Simulation summary

We ran r²SCAN+rVV10 on the etch step Br2(g) → Br (on 1 C and 1 Si) + Br (on 1 Si) (Br2 breaking its Br-Br bond) on clean (11-20) surface of 4H-SiC (surface unit cell of 1.07 nm²) and found that its Br-Br interatomic distance at the saddle point, a bond the reaction breaks is 2.58 angstrom and its minimum possible magnitude of the TS imaginary frequency is 39 cm^-1.